BaCaWO₃F₄ [Cc, no. 9] was studied in PET-OMAD-S (machine-learned potential) (remark: doubtful: the cell and its end members may not have kept one structure), where its alloy formation enthalpy from the Cc parent compounds Ba₂WO₃F₄ and Ca₂WO₃F₄ equals -15.12 meV/atom.

BaCa3W2O6F8 [P1] was studied in LDA (remark: doubtful: it includes the strain energy of another functional's geometry), where its alloy formation enthalpy from the Cc parent compounds Ba₂WO₃F₄ and Ca₂WO₃F₄ equals -26.27 meV/atom.

Within LDA, Ba3CaW2O6F8 [P1] (remark: doubtful: it includes the strain energy of another functional's geometry) is found to have an alloy formation enthalpy from the Cc parent compounds Ba₂WO₃F₄ and Ca₂WO₃F₄ of -2.799 meV/atom.